| compound | symmetry | system | theory | remark | result |
|---|---|---|---|---|---|
| ScGe$_2$InSe$_5$ | P3m1 | keeping the ScGe$_2$BiSe$_5$ lattice | LDA | - | DOS within ~0.2 eV of E$_F$ 0.311 states/eV per atom |
| Ba$_5$Bi$_2$OTe | P4/mmm | - | PBEsol | - | B$_0$ 34 GPa |
| LiGaSSe | I2$_1$2$_1$2$_1$ | (010) in-plane biaxial strain of -2% | SevenNet-0 (machine-learned potential) | without LO-TO splitting | maximum zone-center phonon frequency (no LO-TO splitting) 309 cm^-1 |
| TiIrZnAl intermetallic | F$\bar{4}$3m | - | PBEsol | - | lowest zone-center optical phonon frequency (negative if imaginary) 123.6 cm^-1; direction-averaged lattice contribution to the thermal conductivity at room temperature 7.359 W/(m·K); mean phonon thermal conductivity κ$_{ph}$ at room temperature, excluding phonon-isotope scattering 7.522 W/(m·K) |
| Zn$_3$CdO$_2$Se$_2$ | C2 | - | r²SCAN | - | cell volume per atom 17.5 A^3/atom |
| ordered AlP$_{0.4}$As$_{0.6}$ | C2 | - | LDA | doubtful: it includes the strain energy of another functional's geometry | formation energy from the elements -0.52 eV per atom |
| magnesium ruthenium oxide (MgRuO$_4$) | Pnc2 | - | PBEsol+DMFT | - | largest long-lived d-shell local moment in the paramagnetic state 0.588 μ_B; max. d-shell μ$_{inst}$ 1.781 μ_B; ratio of the quasiparticle effective mass to the band mass 1.416 |
| strontium nickel copper phosphide (Sr$_2$NiCuP$_2$) | Amm2 | - | HSE06 | - | cell volume per atom 20.3 A^3/atom |
| NiAs-type MgSe | P6$_3$/mmc | (0001) in-plane biaxial strain of +1% | r²SCAN | - | cell volume per atom 20.8 A^3/atom |
| La$_4$AsPI$_4$ | C2/m | - | rev-vdW-DF2 | - | cell volume per atom 36.2 A^3/atom |
| magnesium gallium silicide (Mg$_2$GaSi) | Amm2 | -2.25% uniaxial deformation along [100] | SevenNet-l3i5 (machine-learned potential) | without LO-TO splitting | maximum zone-center phonon frequency (no LO-TO splitting) 289 cm^-1 |
| K$_2$MgGeSeS$_3$ | Cm | - | MS-B86bl | - | electron band mass 0.85 m₀ |
| MnCoNi4 | Pmm2 | at 5 GPa | PBEsol | - | magnetic moment 0.90 μB/atom |
| L12 VPt$_3$ | - | ε = +3% along [001], all other strain components zero | HSE06 | without LO-TO splitting | maximum zone-center phonon frequency (no LO-TO splitting) 189 cm^-1 |
| SrCa4CdSe6 | C2/m | -2.4% biaxial strain in the (010) plane | PBEsol | - | static dielectric constant κ 16.1 |
| MoZn2Al | P4/mmm | +1.5% shear strain between [100] and [001] | PET-OMAD-S (machine-learned potential) | - | lowest zone-center optical phonon frequency (negative if imaginary) 169.7 cm^-1 |